First-principles data

| compound | symmetry | case | functional | remark | result |
|---|---|---|---|---|---|
| HfCuPb | P63/mmc, no. 194 | - | LDA | doubtful | density of states within about 0.2 eV of the Fermi level 0.352 states/eV per atom |
| WCoNi6 | P4/mmm, no. 123 | - | PBEsol+SOC | - | density of states within about 0.2 eV of the Fermi level 1.329 states/eV per atom; largest spin moment on one atom 1.770 μB; largest orbital moment on one atom, in size 0.150 μB |
| SnHg3Se4 | I4/mmm, no. 139 | - | PBEsol | - | density of states within about 0.2 eV of the Fermi level 0.273 states/eV per atom |
| Zr4SnC2Se | P-6m2, no. 187 | under biaxial strain of -2.25% in the (0001) plane, other dimensions fixed | LDA | - | density of states within about 0.2 eV of the Fermi level 0.329 states/eV per atom |